Calculated properties

We ran HSEsol+SOC on InRu4Zr5 in P4/mmm and found that its calculated electronic band gap is 0.00 eV.
We ran PBEsol+D3(BJ) on SiBr4 in I-43m and found that its hole eff. mass (directional harmonic avg.) is 2.012 m0.
When LaMg2Li in Fm-3m is calculated with PBEsol, the min. optical phonon freq. at Γ (imag. as negative) is 169.3 cm⁻¹.
We ran HSEsol on NiAs-type SnAu (biaxially strained by +2% in the (0001) plane, cell otherwise fixed) and found that its calculated electronic band gap is 0.00 eV. Experimentally, unstrained SnAu (B8_1, P63/mmc) has a band gap of 0 eV (a metal, no gap).
When Al2Mo2C in P6_3/mmc is calculated with BEEF-vdW, the N(E) within ~0.2 eV of E_F is 0.401 states/eV per atom.
When RhSrBaH5 in Imm2 (+2.4% uniaxial strain parallel to [100]) is calculated with PBEsol, the average volume per atom is 14.7 A^3/atom.
When AlIrBa2 in R3m is calculated with WC, the N(E) within ~0.2 eV of E_F is 0.994 states/eV per atom and the average band velocity magnitude at E_F is 2.355 10⁵ m/s.
We ran HSE06 on Bi2Al2Ca in P6_3/mmc and found that its bulk modulus K is 43 GPa.
When CoIrCr4Si2 in P-4m2 is calculated with PBEsol (remark: doubtful), the polycrystalline transverse sound velocity is 2.876 km/s and the θ_D from the mean sound velocity is 425.6 K.
When HfTiMoS6 in R3 is calculated with rVV10, the E_form is -1.22 eV atom⁻¹.
We ran r2SCAN on MgHg3S2Se2 in R3m and found that its average volume per atom is 27.0 A^3/atom.
We ran LDA on B1 CdO (+2.25% uniaxial strain parallel to [001]) and found that its min. optical phonon freq. at Γ (imag. as negative) is 202.1 cm⁻¹.
When PtLa4SeS2 in P2/m is calculated with PBEsol, the N(E) within ~0.4 eV of E_F is 0.642 states/eV per atom.
When AlNi2Mn in P4/mmm is calculated with LDA, the calculated electronic band gap is 0.00 eV.
When ScYO4 in Cm ((001) biaxial strain, ε = -1%) is calculated with vdW-DF3-opt1, the calculated electronic band gap is 3.57 eV.
We ran EAM (force field) on NiTa5 in C2/m and found that its θ_D from the mean sound velocity is 239.8 K.
We ran PET-OMAD-S (machine-learned potential) on W3CAs in Cmcm and found that its E_form is 0.14 eV atom⁻¹.
When Ti in R-3m (+1.6% uniaxial strain parallel to [1-100]) is calculated with TM, the N(E) within ~0.2 eV of E_F is 1.213 states/eV per atom and the average band velocity magnitude at E_F is 2.761 10⁵ m/s.
We ran PBEsol on LaZnSb in P63/mmc and found that its elastic modulus C33 is 75.11 GPa, its elastic modulus C44 is 55.80 GPa, its Poisson's ratio ν_H in the Hill approximation is 0.292, its longitudinal wave speed c_L in a polycrystal is 3.884 km/s, its polycrystalline transverse sound velocity is 2.104 km/s and its θ_D from the mean sound velocity is 239.6 K.
We ran HSE06 on PdMoTe4 in P2_1/c (remark: without LO-TO splitting) and found that its highest phonon wavenumber at q = 0 (without LO–TO splitting) is 216 cm⁻¹.
When double perovskite PtZnLa2O6 is calculated with MACE-MPA-0 (machine-learned potential), the bulk modulus K is 140 GPa.
We ran HSE06 on Zn4Pb3CdSe8 in P3m1 and found that its average volume per atom is 29.0 A^3/atom.
When C6H2B2Cl2Se4 in P-1 is calculated with PBEsol+D3(BJ) (remark: doubtful), the m_e* is 1.53 m0.
We ran HSE06 on Ag5Co in Cmmm (remark: not the ground state; doubtful: it includes the strain energy of another functional's geometry) and found that its E_form is 0.06 eV atom⁻¹.